Computed values

## amorphous Al2O3 with 7.2 OH per nm², reaction O-H* + MoOCl4 → O-MoOCl3* + HCl at a full inhibitor layer of ethanol (bound by EtOH + OH* → C2H5O* + H2O; 5.4 per nm²), less one molecule per cell,, 1.11 nm² cell, gas at 10 Pa
transition-state theory on r2SCAN+rVV10 results
remark: not checked against measurements; from a constrained structure, not a true saddle; one patch of a glass that a learned potential made; the slab has a lower form; with estimated vibrations
log10 of the frequency factor for reaction of the adsorbed molecule in s⁻¹ at 400 °C: 13.2
log k (base 10, k in s⁻¹) for the surface reaction from the adsorbed state at 400 °C: -1.2